a-HfO2 functionalized with OH at 6.7 groups/nm², Cl atom (bonded to Si, and to Hf of the surface) of intact adsorbed Si2Cl6, surface coverage 0.84 nm⁻² by r²SCAN ΔSCF on r²SCAN+rVV10 geometries (remark: not checked against measurements; one small patch, and a learned potential made the glass; at best metastable, as a reacted form is lower) => core-level Cl 2p3/2 binding-energy shift (relative to Cl bonded to Si in gaseous Si2Cl6) -3.59 eV, initial-state part of the Cl 2p3/2 shift (relative to Cl bonded to Si in gaseous Si2Cl6) -2.16 eV, final-state (screening) part of the Cl 2p3/2 shift (relative to Cl bonded to Si in gaseous Si2Cl6) -1.43 eV